formula	system	theory	remark	mixing energy relative to isostructural MoTe2 and WTe2 sheets [meV/atom]
MoW2Te6	atomically thin sheet	LDA	doubtful: the cell and its end members may not have kept one structure	-0.897
MoW3Te8	atomically thin sheet	PET-OMat-S (machine-learned potential)	-	-0.734
Mo3WTe8	atomically thin sheet	LDA	doubtful: the cell and its end members may not have kept one structure	-0.829